interstitial C at the coincidence interface of tetragonal MoSi2(110) with TiN(001), 1 solute per 1.06 nm², 6:12 surface unit cell match, twist angle 1.7°, TiN strain 2.7% and -3.8%
functional: DFT (r2SCAN)
remark: not checked against measurements; an idealized interface, with no sites tried inside the TiN
fracture-surface segregation energy of an interstitial solute relative to bulk MoSi2, solute on the TiN side (negative if bound): -2.23 eV